First-principles data

Within PET-MAD-S 1.6 (machine-learned potential), defect wurtzite HC₂N₃ (110) (11.6 Å thick film) is found to have an E_surf of 0.37 J m⁻². SrNi₄P₂ (110) (space group Cmmm) (14.9 Å thick film) was studied in WC, where its electron work function equals 4.20 eV. Sr₂Pd₂Ga (space group Fdd2) was studied in PET-OMAD-S (machine-learned potential), where its bulk modulus equals 52 GPa. TaFeRhZn (110) (space group F4̄3m) (4.2 Å thick film) was studied in PBEsol, where its net spin moment equals 0.24 μB/atom.